First-principles data

compound, case, theory, remark, "pseudocubic lattice parameter, shortest axis [angstrom]", intermediate axis length of the pseudocubic unit cell [angstrom], long-axis lattice parameter of the pseudocubic cell [angstrom]
tetragonal (P42/nmc) ZrO2:Al with Al at a cation-site fraction of 6.25% and compensating V_O at an O-site fraction of 1.56%, "clamped to the polar phase's (001) plane at -1% biaxial strain, in its own lowest orientation, one quasi-random Zr30Al2O63 cell", DFT (LDA), not checked against measurements, 4.950, 5.031, 5.138